| Compound | System | Method | Remark | Nuclear quadrupole coupling constant C_Q of ¹⁷O [MHz] |
|---|---|---|---|---|
| amorphous InGaZnO$_4$ with a low mass density of 4.75 g cm⁻³ | O atom (bonded to 1 In, 1 Ga and 1 Zn; 2.49 Å from the defect) at an O vacancy holding one H (charge +1; as H on metal; the missing O was bonded to 2 In, 1 Ga and 1 Zn; nearest metals Zn at 2.1 Å, Ga at 2.2 Å, In at 2.6 Å, In at 2.7 Å and Ga at 3.3 Å) | HSE06 on r2SCAN geometries | such values missed their lab check; a learned potential made the glass; the sign means little, as η is near 1 | 4.88 |